{"compound": "BaPd3Cu2", "space_group": "P6/mmm", "method": "r2SCAN meta-GGA", "absorption of a small sphere in water (400 to 700 nm) [μm²/μm³]": 16, "absorption of a small sphere in water (700 to 1350 nm) [μm²/μm³]": 3.6}
{"compound": "silicon(IV) oxide", "space_group": "Ima2", "method": "r2SCAN meta-GGA", "electrons per atom (filled shells, Si 3p)": 0.9, "band centre from the valence band top (filled shells, Si 3p) [eV]": -4.55, "electrons per atom (filled shells, O 2p)": 5.2, "band centre from the valence band top (filled shells, O 2p) [eV]": -2.69}
{"compound": "TaRuRhPd", "space_group": "Pmmm", "method": "r2SCAN meta-GGA", "electrons per atom (filled shells, Pd 4d)": 9.1, "band centre from the Fermi level (filled shells, Pd 4d) [eV]": -4.01}
{"compound": "Fe6RhIr", "space_group": "P4/mmm", "method": "r2SCAN meta-GGA", "volume [Å³/atom]": 12.7}
{"compound": "V5Mn6Ga", "space_group": "Immm", "method": "r2SCAN meta-GGA", "magnetisation [T]": 0.32, "spin polarisation at Fermi level [%]": 37}
{"compound": "RhIrIn4", "space_group": "P4/mmm", "method": "r2SCAN meta-GGA", "absorption of a small sphere in water (400 to 700 nm) [μm²/μm³]": 24, "absorption of a small sphere in water (700 to 1350 nm) [μm²/μm³]": 10}
{"compound": "LiFeSi2O6", "space_group": "P21/c", "method": "r2SCAN+U", "distance to the next valence band of its spin [eV]": 0.00}
{"compound": "ScMg2Rh3", "space_group": "P-3m1", "method": "r2SCAN meta-GGA", "mean Bader basin volume (Sc) [Å³]": 9.8, "mean Bader basin volume (Mg) [Å³]": 5.2, "mean Bader basin volume (Rh) [Å³]": 23.8}
{"compound": "Y2ScMg", "space_group": "P4/mmm", "method": "r2SCAN meta-GGA", "remark": "metallic, and in good metals electrons carry most of the heat", "bulk over shear modulus": 1.83, "longitudinal sound speed [km/s]": 4.57, "transverse sound speed [km/s]": 2.57, "mean sound speed [km/s]": 2.86, "Debye temperature [K]": 279, "minimum lattice thermal conductivity [W/(m K)]": 0.58}
{"compound": "MgMnF5", "space_group": "P-1", "method": "r2SCAN+U", "bulk modulus [GPa]": 61}
{"compound": "DyAsSe", "space_group": "Pnma", "method": "r2SCAN meta-GGA", "states at the Fermi level per eV per atom of its element (Dy 5d)": 0.001, "states at the Fermi level per eV per atom of its element (As 4s)": 0.002, "states at the Fermi level per eV per atom of its element (As 4p)": 0.009, "states at the Fermi level per eV per atom of its element (Se 4p)": 0.001}
{"compound": "CaMg8Ni4", "space_group": "I4/mmm", "method": "r2SCAN meta-GGA", "resistivity times mean free path along worst axis [×10⁻¹⁶ Ω m²]": 19.3}